Simulation summary

formula & space group & theory & remark & enthalpy of formation [eV/atom] \\
\hline
trigonal KAu$_3$O$_2$ & P$\bar{3}$m1 & MACE-MPA-0 (machine-learned potential) & doubtful: it relaxed to a cell whose proportions differ from the given one's by over 8% & -0.43 \\
trigonal Li$_2$InScO$_4$ & P$\bar{3}$m1 & MACE-MPA-0 (machine-learned potential) & - & -2.35 \\